First-principles data

LDA gives H₂PbCr₂As₂O₁₀ in C2/m (remark: doubtful: it includes the strain energy of another functional's geometry) an E_f of -1.60 eV atom⁻¹. r2SCAN gives defect chalcopyrite ZnGa₂S₄ in I4̄ an E_f of -0.90 eV atom⁻¹. LDA gives ZrTiS₂Se₂ in Pm (remark: doubtful: it includes the strain energy of another functional's geometry) an E_f of -1.49 eV atom⁻¹. SCAN gives paratellurite (TeO₂) (remark: doubtful: it includes the strain energy of another functional's geometry) an E_f of -1.15 eV atom⁻¹. Measurements on TeO2 (P43212) find a formation enthalpy of -316.3 kJ/mol (tetragonal, 298 K).